compound	symmetry	method	remark	E_form [eV per atom]
LaCo2GeP	I4mm	BLYP	doubtful: it includes the strain energy of another functional's geometry	-0.63